Within Boltzmann equation in r2SCAN, CaRuO4 (space group P-1) (remark: without scattering by spins) is found to have a r2SCAN anisotropy ratio (max/min) of the lattice thermal conductivity κL at 300 K of 1.71, a κ_lat along the lowest-conductivity axis (T = 300 K, r²SCAN) of 2.32 W/mK and an average lattice thermal conductivity at 300 K from the Boltzmann transport equation with r2SCAN of 3.03 W/mK.
Within Boltzmann equation in r2SCAN, K3LiIrO4 (space group No. 15) (remark: without scattering by spins) is found to have a r2SCAN anisotropy ratio (max/min) of the lattice thermal conductivity κL at 300 K of 2.09, a κ_lat along the lowest-conductivity axis (T = 300 K, r²SCAN) of 1.05 W/mK and an average lattice thermal conductivity at 300 K from the Boltzmann transport equation with r2SCAN of 1.56 W/mK.
Within Boltzmann equation in r2SCAN, AgCuHgSnS4 (space group No. 82) (remark: without scattering by electrons) is found to have a r2SCAN anisotropy ratio (max/min) of the lattice thermal conductivity κL at 300 K of 1.27, a κ_lat along the lowest-conductivity axis (T = 300 K, r²SCAN) of 0.87 W/mK and an average lattice thermal conductivity at 300 K from the Boltzmann transport equation with r2SCAN of 1.02 W/mK.
Within Boltzmann equation in r2SCAN, Cd4MnTe5 (space group I-4) (remark: without scattering by spins) is found to have a r2SCAN anisotropy ratio (max/min) of the lattice thermal conductivity κL at 300 K of 1.06, a κ_lat along the lowest-conductivity axis (T = 300 K, r²SCAN) of 4.73 W/mK and an average lattice thermal conductivity at 300 K from the Boltzmann transport equation with r2SCAN of 4.94 W/mK.
Within Boltzmann equation in r2SCAN, UWO5 (space group No. 17) (remark: without scattering by electrons or spins) is found to have a r2SCAN anisotropy ratio (max/min) of the lattice thermal conductivity κL at 300 K of 1.45, a κ_lat along the lowest-conductivity axis (T = 300 K, r²SCAN) of 7.76 W/mK and an average lattice thermal conductivity at 300 K from the Boltzmann transport equation with r2SCAN of 9.48 W/mK.
Within Boltzmann equation in r2SCAN, RuTa2O7F (space group Cmmm) (remark: without scattering by spins) is found to have a r2SCAN anisotropy ratio (max/min) of the lattice thermal conductivity κL at 300 K of 1.43, a κ_lat along the lowest-conductivity axis (T = 300 K, r²SCAN) of 12.1 W/mK and an average lattice thermal conductivity at 300 K from the Boltzmann transport equation with r2SCAN of 14.23 W/mK.
CaFeTeO6 (space group No. 5) was studied in Boltzmann equation in r2SCAN (remark: without scattering by spins), where its r2SCAN anisotropy ratio (max/min) of the lattice thermal conductivity κL at 300 K equals 2.03, its κ_lat along the lowest-conductivity axis (T = 300 K, r²SCAN) equals 4.58 W/mK and its average lattice thermal conductivity at 300 K from the Boltzmann transport equation with r2SCAN equals 7.65 W/mK.
GaAlO2 (space group R-3m) was studied in Boltzmann equation in r2SCAN (remark: without scattering by electrons), where its r2SCAN anisotropy ratio (max/min) of the lattice thermal conductivity κL at 300 K equals 2.02, its κ_lat along the lowest-conductivity axis (T = 300 K, r²SCAN) equals 22.74 W/mK and its average lattice thermal conductivity at 300 K from the Boltzmann transport equation with r2SCAN equals 38.14 W/mK.